Calculations on gaseous TaCl4(OH) (name: tetrachloro(hydroxo)tantalum) with r²SCAN-D4//ωB97X-D3(BJ) (remark: not checked against measurements) yield a vertical ionization energy of 10.51 eV, an adiabatic ionization energy of 9.83 eV, a vertical electron affinity of 1.80 eV, an adiabatic electron affinity of 2.08 eV and an anion vertical detachment energy of 2.38 eV.

With ωB97M-V/SMD//B3LYP-D4, we obtain for the first transition state in the aqueous oxidation of the Si-H bond of Si(OH)F2-H by HO2⁻ (3 further explicit waters, etchant at 1 mol/L, multistep oxidation; at this point: Si-O forms) (remark: the vibrations don't confirm a saddle) a Si-H Wiberg bond order (bond to the leaving group) of 0.84, an intrinsic atomic orbital charge on the central Si of 1.80 e, an intrinsic atomic orbital charge on the leaving H of -0.22 e and a Si-O Wiberg bond order (forming bond) of 0.03.

Calculations on Ge substituting for N (Ge_N) in β-trisilicon tetranitride (N site, CN = 3 (Si), d_avg = 1.74 Å, M = 0 μB (q = +3), 1 μB (q = +2), metastable at q = +2) with r2SCAN (remark: it has rearranged away from the named sites; one charge is never the lowest (negative U); this method missed its lab check) yield a transition level above valence band (+3/+2) of 0.40 eV and a transition level below conduction band (+3/+2) of 4.59 eV.

Calculations on the elementary step Ta(NH3)I3* → Ta(NH3)I2* + I* on the N-terminated (10-11) surface of ε-phase TaN with harmonic transition-state theory on r²SCAN+rVV10//rev-vdW-DF2 (remark: the same calculation in rev-vdW-DF2 missed its lab check on barriers; the saddle has no imaginary mode on a rigid slab) yield a log10 of the forward rate constant in s⁻¹ (200 °C) of 11.8, a log10 of the forward rate constant in s⁻¹ (300 °C) of 11.9, a log10 of the forward rate constant in s⁻¹ (400 °C) of 11.9 and a log10 of the backward rate constant in s⁻¹ (300 °C, per site at unit coverages) of 5.0.

With HSE06+rVV10 on r²SCAN+rVV10 geometries, we obtain for one W atom on free-standing monolayer 1H-MoTe2 with O in place of one Te of the upper face (remark: not checked against measurements; the top is a crossing of two electronic states; assumes that the spin changes freely) a barrier to pass through the sheet from where it lands (from above) of 5.53 eV and a barrier to pass through the sheet from where it lands (from below) of 0.81 eV.

With PBEsol + Boltzmann transport with electron-phonon scattering, we obtain for LaI2 (I4/mmm) (remark: the same calculation in r2SCAN missed its lab check; without dispersion, so weakly bound layers or chains may lie too far apart) a phonon-limited resistivity at 295 K (along a) of 19.4 μΩ cm, a phonon-limited resistivity at 295 K (along c) of 268 μΩ cm, a phonon-limited resistivity at 295 K (from the conductivity's mean over directions) of 28.1 μΩ cm and an electron mean free path at 295 K, as ρλ over the phonon-limited resistivity of 14.7 nm.

Calculations on an O atom (bonded to 1 In and 3 Ga at 1.86 to 2.30 Å) in amorphous In-Ga-Zn-O (In:Ga:Zn = 1:3:2) (melt-quench model no. 1, without defects) with r²SCAN with semicore states (remark: such values missed their lab check; a learned potential made the glass; the sign means little, as η is near 1) yield a quadrupole coupling C_Q of ¹⁷O of 2.36 MHz.

With DD-RSH-CAM, we obtain for B substituting for O (B_O) in rhombohedral barium titanium oxide (R3m) (remark: the carriers may be the host's own; a charge may not be stable; a further charge may be stable) a lowest stable charge of -3 e.

Calculations on an O atom (bonded to 1 In, 1 Ga and 1 Zn; 2.98 Å from the defect) at an O vacancy holding one H (charge -1; as H on metal; the missing O was bonded to 1 In, 2 Ga and 1 Zn; nearest metals Ga at 1.6 Å, In at 1.8 Å, Ga at 2.1 Å, Zn at 2.6 Å and Zn at 3.6 Å) in amorphous In-Ga-Zn-O (In:Ga:Zn = 1:2:1) with r2SCAN (remark: not checked against measurements; a learned potential made the glass; metals trap two of the electrons, and in HSE06 such forms are almost never as stable as charge +1; without the cell's charged background, about 0.2 eV higher per unit of positive charge; with the core hole its sign may differ) yield an initial-state O 1s binding-energy shift (relative to its element's mean in the defect-free film) of -0.64 eV and an initial-state O 1s binding-energy shift (relative to the same atom without the defect) of -0.15 eV.

With PBE0-D3(BJ)//ωB97X-D3(BJ), we obtain for the gas-phase DI process e⁻ + CoF(CO)2 → 2e⁻ + CoF(CO)⁺ + CO (remark: not checked against measurements) a thermochemical threshold energy at 0 K of 9.78 eV.

Calculations on a slab model of the orthorhombic Pca21 Hf0.5Zr0.5O2 (010) surface (free-standing, 6 cation layers) (polar axis c, Hf and Zr in alternate planes, with 1 × (3 O replaced by 2 N) on each face per 27 Å² cell) with one-shot HSE06 on r²SCAN+rVV10 orbitals and geometries (remark: not checked against measurements; the k-mesh can miss a band edge) yield an electron affinity (from the bulk band edge, face with the higher vacuum level) of 2.38 eV and an electron affinity (from the bulk band edge, face with the lower vacuum level) of 0.99 eV.

With ωB97M-V//ωB97X-D3(BJ), we obtain for gaseous SiMeEt (name: ethyl(methyl)silicon) a Si 3p share of the orbital emptied by vertical ionization of 49 %, a Si 3s share of the orbital emptied by vertical ionization of 22 %, a C 2p share of the orbital emptied by vertical ionization of 16 %, a H 1s share of the orbital emptied by vertical ionization of 8 % and a root-mean-square radius of the orbital emptied by vertical ionization of 1.7 Å.

With r²SCAN-D4//ωB97X-D3(BJ), we obtain for the gas-phase reaction C6H5NH2 + Si(OCH3)(OSiH3)3 → CH3OH + Si(OSiH3)3(NHC6H5) (second reactant: a molecular model of a methoxy group; surface modeled: silica) (remark: not checked against measurements) a reaction enthalpy at 298 K of 42.5 kJ/mol.

Calculations on one Sb atom on free-standing monolayer 1H-MoS2 with Re in place of one Mo (at the transition state for passing through) with r²SCAN+rVV10 yield a distance from the sheet's mid-plane of 0.28 Å, a Bader charge of Sb of 0.79 e, a Hirshfeld moment of Sb of 0.04 μB, a net spin moment of 0 μB, a shortest Sb-S distance of 2.36 Å and a shortest Sb-Re distance of 2.49 Å.

Calculations on CHCC/Mo(321) with rev-vdW-DF2 (remark: this method missed its lab check) yield a formation energy (against CH4(g) and H2(g)) of 2.30 eV.

With r²SCAN ΔSCF on r²SCAN+rVV10 geometries, we obtain for a surface Ru atom (bonded to 9 Ru, and to Cl of the adsorbate; level with the adsorbate-free surface's top heavy atom; one of 6 alike) beside intact adsorbed ZrCl4 on uncovered (0001) face of ruthenium (adsorbed at a surface density of 0.99 × 10¹⁴ per cm²) (remark: its lab check passed, but had no case like this) a core-level Ru 3d5/2 binding energy (from the Fermi level, calibrated to one measured line) of 279.67 eV, a core-level Ru 3d5/2 binding-energy shift (relative to the substrate's own line) of -0.33 eV, an initial-state part of the Ru 3d5/2 shift (relative to the substrate's own line) of -0.26 eV and a final-state (screening) part of the Ru 3d5/2 shift (relative to the substrate's own line) of -0.07 eV.